rhombohedral Sr$_3$P$_2$O$_8$ (0001) grown on rhombohedral TlBiTe$_2$ (0001) / r²SCAN+rVV10 with HSE06 band edges / conduction offset (film less substrate) 4.86 eV
F-43m AlAs(110) on F-43m GaAs(110) / r²SCAN+rVV10 (remark: this method missed its lab check) / conduction offset (film less substrate) 0.19 eV [measured: the interface of GaAs with AlAs: conduction band offset 0.29 eV (AlAs's edge is the higher, 300 K)]
F-43m CdSe(110) on F-43m InP(110) / r²SCAN+rVV10 (remark: this method missed its lab check) / conduction offset (film less substrate) -0.54 eV
cubic CdSe (110) grown on cubic InAs (110) / HSE06 (remark: this method missed its lab check) / conduction offset (film less substrate) 0.26 eV
F-43m AlAs(110) on F-43m GaP(110) / r²SCAN+rVV10 (remark: this method missed its lab check) / conduction offset (film less substrate) -0.07 eV
F-43m SiC(110) on F-43m BP(110) / r²SCAN+rVV10 with dielectric-dependent hybrid r²SCAN band edges (remark: this method missed its lab check) / conduction offset (film less substrate) -1.19 eV
tetragonal CuInS$_2$ (110) grown on tetragonal CuAlSe$_2$ (110), coincidence cell 2 / r²SCAN+rVV10 with dielectric-dependent hybrid r²SCAN band edges (remark: this method missed its lab check) / conduction offset (film less substrate) -1.28 eV
F-43m CdS(110) on F-43m ZnTe(110) / r²SCAN+rVV10 with HSE06 band edges (remark: this method missed its lab check) / conduction offset (film less substrate) -1.20 eV